Computed values

Co in P63/mmc, cleavage through a sheet of Bi on Co sites in the (0001) plane, 4.78 Bi per nm² or 1 per 4 primitive cells of the plane, neutral cell, cut between atomic planes 1.98 Å apart
functional: PBEsol
remark: not checked against measurements
relaxed work of separation (both faces together): 2.20 J/m²

Ru in P63/mmc, cleavage through a sheet of Ir on Ru sites in the (0001) plane, 3.95 Ir per nm² or 1 per 4 primitive cells of the plane, neutral cell, cut between atomic planes 2.13 Å apart
functional: r2SCAN
remark: not checked against measurements
relaxed work of separation (both faces together): 5.61 J/m²

Cu (copper) in Fm-3m, #225, (100) cleavage through a layer of substitutional Si on Cu sites, 1 Si per 4 primitive in-plane unit cells (planar density 3.92 × 10¹⁴ cm⁻²), electrically neutral cell, fracture plane between layers initially 1.79 Å apart
functional: r2SCAN
remark: not checked against measurements
relaxed work of separation (both faces together): 3.30 J/m²